According to detailed balance with unit sticking on RPBE//rev-vdW-DF2, H$_{2}$O(ads) on Mo(110) (remark: the same calculation in rev-vdW-DF2 missed its lab check on binding energies) has a log10 of the desorption rate constant in s⁻¹ (200 °C) of 12.5, a log10 of the desorption rate constant in s⁻¹ (300 °C) of 12.9 and a log10 of the desorption rate constant in s⁻¹ (400 °C) of 13.1. At the detailed balance with unit sticking on optB88-vdW//rev-vdW-DF2 level, MoO$_{2}$Cl/t-MoSi$_{2}$(112) (Si-terminated) (remark: the same calculation in rev-vdW-DF2 missed its lab check on binding energies; the surface itself rearranges) shows a log10 of the desorption rate constant in s⁻¹ (200 °C) of -30.9, a log10 of the desorption rate constant in s⁻¹ (300 °C) of -22.3 and a log10 of the desorption rate constant in s⁻¹ (400 °C) of -16.3. According to detailed balance with unit sticking on RPBE//rev-vdW-DF2, CF$_{2}$CO(ads) on Ru(0001) (remark: the same calculation in rev-vdW-DF2 missed its lab check on binding energies) has a log10 of the desorption rate constant in s⁻¹ (200 °C) of -4.3, a log10 of the desorption rate constant in s⁻¹ (300 °C) of -0.4 and a log10 of the desorption rate constant in s⁻¹ (400 °C) of 2.4.